formula, symmetry, system, method, remark, result
CdSi5As2, P-4m2, -, r2SCAN+rVV10, -, mass per unit volume 3.83 g cm⁻³; cohesive energy (E_coh) 3.98 eV atom⁻¹
Na₅Sb, "Pmmn, orthorhombic", -, "r2SCAN, for the best-conducting or the mean polarisation", above a zero of ε1 at 0.66 eV that is too damped to count, energy of the first plasmon for the polarisation of highest conductivity or averaged over polarisations 8.55 eV
lithiated spinel TiLiO₂, -, -, r2SCAN, -, theoretical bandgap 0.00 eV
ScYLiNaSeS₃, "R3m, rhombohedral", -, HSE06, -, theoretical minimum direct energy gap 2.70 eV
HfPdO₄, "Cmmm, orthorhombic", -, r2SCAN, -, total magnetic moment per atom 0.00 μ_B/atom
Lu3Cu3Sb4, I-43d, -, r2SCAN+rVV10, -, volume per atom 20.8 Å³/atom
MnTiH₄, "P4/mmm, tetragonal", -, "r2SCAN, harmonic", -, "max. phonon freq. (r2SCAN) 1448 cm-1; lowest cell-doubling phonon frequency (r2SCAN, negative if imaginary) 130 cm-1; edge wavenumber ratio ν_high/ν_low for the first gap in the r2SCAN lattice vibration spectrum (1 in the absence of a gap) 2.48; volumetric lattice heat capacity CV/V at 298 K from r2SCAN harmonic phonons 2.4 MJ/(m³·K)"
Sc₄P₃S, "Pm-3m, cubic", -, r2SCAN, -, shear modulus G 75 GPa; Young's modulus of elasticity 182 GPa
GaMgLi₂, "F-43m, cubic", "wavelength: 633, thickness: 10", "PBEsol, for the best-conducting or the mean polarisation", -, energy of the first plasmon for the polarisation of highest conductivity or averaged over polarisations 1.66 eV
Cd2NiO4, P4122, "temperature: 600, bands: hse06, carriers: holes, doping: 19", "AMSET without the carriers' screening of phonons (r2SCAN's bands fitted to HSE06's, with spin-orbit coupling)", -, "μh (AMSET, 600 K) 1 cm²/(V s); AMSET hole mobility along the second-best axis at 600 K 1 cm²/(V s); fraction of hole scattering due to polar phonons in the pure crystal at 600 K 99 %; polar optical phonon scattering rate of holes in the pure crystal at 600 K 332.3 per ps; hole drift mobility μ computed using AMSET at a carrier density of 10¹⁹ cm⁻³ and 600 K 1 cm²/(V s); electrical conductivity σ computed with AMSET for 10¹⁹ cm⁻³ hole doping at 600 K 1 S/cm"
MoIn₂O₆, "P321, trigonal", -, "r2SCAN with the gap of HSE06, with independent particles", -, k_film(248 nm) 1.83; index of refraction of the film at 248 nm 2.08
Ti₁₀Co₂N₅I₃, "P-4m2, tetragonal", -, r2SCAN, the magnetic order is undecided, maximum atomic magnetic moment μ_max 1.64 Bohr magnetons; μ_0M_s 0.04 T; Fermi-level spin polarization magnitude 22 %; energy of the lowest non-ferromagnetic order relative to the ferromagnetic state 0.0 meV per magnetic atom
Ti6MnFe14Si7, R-3, -, r2SCAN, -, volume per atom 11.2 Å³/atom
SnPd₅Te₂, "I4/mmm, tetragonal", -, "Eliashberg theory (on r2SCAN's linear response, with PBEsol's spin-orbit correction)", -, "electronic heat capacity coefficient calculated with r2SCAN, after any correction for spin-orbit interaction 9.22 mJ/(mol K²); anisotropic Eliashberg Tc (r2SCAN, with any spin-orbit correction) 0.0 K; λ 0.32; superconducting Tc within the isotropic approximation to Eliashberg theory 0.0 K; λ⟨ω²⟩ (r2SCAN, with any SOC correction) 54 meV²; r2SCAN logarithmically averaged phonon energy ħω_log, with the spin-orbit coupling correction if any 10.5 meV"
Ti₄Hg₃SrO₁₂, "R3, rhombohedral", -, r2SCANh, -, high-frequency relative permittivity 6.20; min ω_opt(Γ) 42 cm-1; highest phonon frequency at Γ with the non-analytical term correction 765 cm-1
RaPo, Fm-3m, "temperature: 600, bands: hse06, carriers: electrons, doping: 19", "AMSET without the carriers' screening of phonons (r2SCAN's bands fitted to HSE06's, with spin-orbit coupling)", -, "n-type Seebeck coefficient S (10¹⁹ cm⁻³, 600 K, AMSET) -317 μV/K; maximum n-type power factor at 600 K (AMSET) 10.2 μW/(cm K²); (S²σ)_max along the best-performing axis (n-type, T = 600 K, AMSET) 10.2 μW/(cm K²); ratio of the maximum n-type power factor along the best axis to the worst-axis power factor at the same carrier concentration (AMSET, 600 K) 1.0; zT_max (n-type, 600 K, assumed κ_lat) 0.39"